Computed values

We ran r2SCAN+rVV10 on Sr2CaTe3 in Immm, #71 and found that its Sr-site V_zz is -0.44 ×10²¹ V/m², its Sr-site field-gradient asymmetry parameter is 0.67, its absolute value of eQV_zz/h at the strontium nucleus is 3.26 MHz, its highest ν_NQR(Sr) is 0.524 MHz, its Ca-site V_zz is 0.62 ×10²¹ V/m² and its Ca-site field-gradient asymmetry parameter is 0.38. We ran r2SCAN on double perovskite Ca3OsO6 and found that its CBM effective mass is 6.40 m₀.